Computed values

isolated neutral Sr–Cs atom pair, lowest state found, E(AB) − E(A) − E(B); scalar-relativistic LDA (remark: not checked against measurements); pair potential V(r) at r = 0.8 Å 619.3 eV; pair potential V(r) at r = 0.9 Å 399.8 eV; pair potential V(r) at r = 1 Å 270.7 eV; pair potential V(r) at r = 1.1 Å 188.6 eV; pair potential V(r) at r = 1.2 Å 133.5 eV; pair potential V(r) at r = 1.3 Å 95.31 eV
isolated neutral C–Pb atom pair, lowest state found, E(AB) − E(A) − E(B); scalar-relativistic Hartree-Fock (remark: not checked against measurements; lacks spin-orbit coupling, which matters here); pair potential V(r) at r = 0.8 Å 161.8 eV; pair potential V(r) at r = 0.9 Å 100.8 eV; pair potential V(r) at r = 1 Å 64.16 eV; pair potential V(r) at r = 1.1 Å 41.30 eV; pair potential V(r) at r = 1.2 Å 26.68 eV; pair potential V(r) at r = 1.3 Å 17.22 eV
isolated neutral Mn–Br atom pair, lowest state found, E(AB) − E(A) − E(B); scalar-relativistic Hartree-Fock (remark: not checked against measurements); pair potential V(r) at r = 0.25 Å 9155.5 eV; pair potential V(r) at r = 0.3 Å 6007.0 eV; pair potential V(r) at r = 0.35 Å 4107.0 eV; pair potential V(r) at r = 0.4 Å 2785.8 eV; pair potential V(r) at r = 0.45 Å 1955.2 eV; pair potential V(r) at r = 0.5 Å 1421.5 eV
isolated neutral Ga–As atom pair, lowest state found, E(AB) − E(A) − E(B); scalar-relativistic ωB97M-V (remark: not checked against measurements); pair potential V(r) at r = 1.2 Å 40.37 eV; pair potential V(r) at r = 1.3 Å 25.45 eV; pair potential V(r) at r = 1.4 Å 15.82 eV; pair potential V(r) at r = 1.5 Å 9.505 eV; pair potential V(r) at r = 1.6 Å 5.376 eV; pair potential V(r) at r = 1.8 Å 1.046 eV
isolated neutral He–Sb atom pair, lowest state found, E(AB) − E(A) − E(B); scalar-relativistic MP2 (remark: not checked against measurements); pair potential V(r) at r = 0.1 Å 6847.7 eV; pair potential V(r) at r = 0.125 Å 4729.3 eV; pair potential V(r) at r = 0.15 Å 3449.6 eV; pair potential V(r) at r = 0.2 Å 2057.9 eV; pair potential V(r) at r = 0.25 Å 1332.3 eV; pair potential V(r) at r = 0.3 Å 893.0 eV
Mn–Mn pair (neutral atoms, isolated), lowest state found, E(AB) − E(A) − E(B); scalar-relativistic PBE0 (remark: not checked against measurements); pair potential V(r) at r = 0.2 Å 11452.0 eV; pair potential V(r) at r = 0.25 Å 6949.9 eV; pair potential V(r) at r = 0.3 Å 4446.5 eV; pair potential V(r) at r = 0.35 Å 3000.2 eV; pair potential V(r) at r = 0.4 Å 2120.7 eV; pair potential V(r) at r = 0.45 Å 1536.5 eV
isolated neutral Ag–Hf atom pair, lowest state found, E(AB) − E(A) − E(B); scalar-relativistic MP2 (remark: not checked against measurements; lacks spin-orbit coupling, which matters here); pair potential V(r) at r = 1.8 Å 5.570 eV; pair potential V(r) at r = 2 Å 1.583 eV; pair potential V(r) at r = 2.2 Å -0.167 eV; pair potential V(r) at r = 2.4 Å -0.944 eV
isolated neutral Ar–Cr atom pair, lowest state found, E(AB) − E(A) − E(B); scalar-relativistic r²SCAN (remark: not checked against measurements); pair potential V(r) at r = 0.5 Å 878.9 eV; pair potential V(r) at r = 0.6 Å 518.5 eV; pair potential V(r) at r = 0.7 Å 308.3 eV; pair potential V(r) at r = 0.8 Å 181.8 eV; pair potential V(r) at r = 0.9 Å 114.1 eV; pair potential V(r) at r = 1 Å 76.39 eV